First-principles data

We ran PET-OMat-S+D3(BJ) (machine-learned potential) on AsTaBr8 (P2/m) (at the lattice parameters of SbTaBr8) (remark: without LO-TO splitting) and found that its ω_max(Γ) is 248 cm-1.